Computed values

formula, system, functional, QTAIM charge of a single In atom 4.3 Å away from the defect centre [e], QTAIM charge of a single In atom 4.4 Å away from the defect centre [e], QTAIM charge of a single In atom 4.9 Å away from the defect centre [e]
bixbyite indium oxide, "substitutional Mg impurity at the In site neighboring a substitutional W impurity at the In site (Mg(In)–W(In)), charge +2, on the In site with 6 O at 2.18 Å and the In site with 6 O at 2.13 to 2.23 Å", r2SCAN, 1.93, 1.93, 1.93